A titanium atom occupying a vanadium lattice site in vanadium(III) nitride (P6̄m2, hexagonal) was studied in RPBE on r²SCAN geometries (remark: not checked against measurements), where its solution energy (against bulk Ti and bulk V) equals -0.24 eV.
Within TASK on r²SCAN geometries, α-Ga2O3 (R-3c) with Sn on 3.12% of the Ga sites (1.3×10²¹ cm⁻³) (periodic array of neutral dopants, at the undoped r2SCAN lattice, no spin-orbit coupling) (remark: not checked against measurements) is found to have a Fermi level above the conduction band edge (undoped host with as many electrons in rigid bands) of 1.208 eV and a density of states at the Fermi level (undoped host with as many electrons in rigid bands) of 2e+21 per eV per cm³.
Within r²SCAN-D4/SMD//B3LYP-D4, Si(OH)₃(OP(O)(OH)₂) + H₂O₂ → H₃PO₄ + Si(OH)₃(OOH) (in water) (non-ionized species at 1 mol·L⁻¹ in pure water, solvent not modeled explicitly) (remark: checked against only a few measurements) is found to have a Gibbs energy of reaction at 25 °C of 13.4 kJ/mol.
An In atom (bonded to 5 O at 2.03 to 2.29 Å; 2.7 Å from the defect's centre; 1.3 Å into the amorphous InGaZnO4 from the interface) at an O vacancy (charge +2; 2.4 Å into the amorphous InGaZnO4 from the interface) in a stack of amorphous HfO2 on amorphous InGaZnO4 was studied in r²SCAN ΔSCF on HSE06 geometries (remark: atoms' shifts narrowly missed their lab check; one small model of the interface; includes a wider rearrangement of the stack; atoms move off their sites), where its core-level In 3d binding-energy shift (relative to the same atom without the defect) equals 0.50 eV.
the aqueous conversion of [Co(C4H5O6)(H2O)4]²⁺ (octahedral, singlet, ligand bound by 1 alcohol OH and 1 carboxyl O, protonated at alcohol O, carboxyl O and coordinated alcohol O) to [Co(C4H5O6)(H2O)5]²⁺ (octahedral, singlet, ligand bound by 1 carboxyl O, protonated at alcohol O ×2 and carboxyl O) (balanced by liquid water; ligand, in any protonation state: L-tartrate) was studied in PBE0-D3(BJ)/SMD//B3LYP-D4 with no outer waters (remark: not checked against measurements), where its standard Gibbs energy change at 25 °C equals 16.9 kJ/mol.
Within binary-encounter-Bethe (BEB) theory on G0W0 levels//ωB97X-D3(BJ), gaseous GeH3(NEtMe) (name: (ethylmethylamino)germane) (remark: not checked against measurements) is found to have a total electron-impact ionization cross section at 10 eV of 0.234 Å², a total electron-impact ionization cross section at 12 eV of 0.597 Å², a total electron-impact ionization cross section at 15 eV of 2.32 Å², a total electron-impact ionization cross section at 20 eV of 6.07 Å², a total electron-impact ionization cross section at 30 eV of 11.4 Å² and a total electron-impact ionization cross section at 50 eV of 15.5 Å².
the silylation Ni(acac)2 + SiH₂Cl₂ → Ni(SiHCl₂)(acac) + acacH in the gas phase (Hacac: acetylacetone (enol), acac: acetylacetonate) was studied in ωB97X-D3(BJ), where its H-O distance (new bond in the second product) equals 1.01 Å and its H-O Mayer bond order (new bond in the second product) equals 0.86.
one adsorbed magnesium atom at a step with a triangular microfacet (B type) on the (111) surface of rhodium was studied in r²SCAN+rVV10 (remark: the slab's magnetism may be an artefact), where its energy at the step's foot relative to the terrace equals -0.633 eV.